With optB88-vdW//rev-vdW-DF2, we obtain for NH<sub>3</sub>(ads) → NH<sub>2</sub>(ads) + H(ads) on Ru(0001) at a CH<sub>2</sub>CHCH<sub>2</sub> precoverage of 2.9 nm⁻² (simulation cell of 1.02 nm² in the surface plane) (remark: the same calculation in rev-vdW-DF2 missed its lab check on clean surfaces' barriers; any barrier to entering the layer is left out) a transition-state energy relative to the gas-phase reactant of 0.37 eV.